| formula | space group | observed | theory | remark | formation energy per atom [eV/atom] |
|---|---|---|---|---|---|
| orthorhombic tridymite (SiO₂) | C222₁ | SiO2 (amorphous, vitreous): formation enthalpy -903.49 kJ/mol (298 K) | DFT (PBEsol) | doubtful: it includes the strain energy of another functional's geometry | -2.88 |
| ReSTe | P6̄m2 | - | PBE+D3(BJ) | - | -0.06 |
| SrSnO2 | P21/m | - | rev-vdW-DF2 | - | -2.17 |
| PrCr12C6 | R-3m | - | DFT (PBE) | - | -0.02 |